Q: What does hybrid DFT (HSE06) give for the (100) surface of CrAsTe (space group Pca21) (6.3 Å film)?
A: The surface energy σ is 0.62 J/m².

Task: estimate the hybrid DFT (HSE06) result for the (100) La3Co surface (space group Pnma, #62) (slab thickness = 6.9 Å) (remark: doubtful: it includes the strain energy of another functional's geometry).
Answer: surface energy σ 0.83 J/m²

Q: What does r2SCAN+SOC give for the (100) surface of Cd6SSe4Te (space group C2) (12.9 Å film) (remark: doubtful: it includes the strain energy of another functional's geometry)?
A: The surface energy σ is 0.35 J/m².

Task: estimate the DFT (r2SCAN) result for the (11-20) surface of FrRhF6 (space group R-3) (4.0 Å film).
Answer: surface energy σ 0.10 J/m²

Task: estimate the DFT (r2SCAN) result for the (100) CoPd3Ni4 surface (space group I4/mmm, #139) (slab thickness = 5.5 Å).
Answer: surface energy σ 2.05 J/m²

Q: What does DFT (LDA) give for the (010) ordered Cd0.25Zn0.75S0.75Se0.25 surface (space group Cm, #8) (slab thickness = 7.8 Å) (remark: doubtful: it includes the strain energy of another functional's geometry)?
A: The surface energy σ is 0.57 J/m².

Task: estimate the DFT (PBEsol) result for the (10-10) CoSb2O6 surface (space group P-31m, #162) (slab thickness = 9.0 Å) (remark: not the ground state).
Answer: surface energy σ 2.15 J/m²

Q: What does DFT (LDA) give for the (110) surface of AgCu5 (space group P4/mmm) (5.6 Å film) (remark: doubtful: it includes the strain energy of another functional's geometry)?
A: The surface energy σ is 2.08 J/m².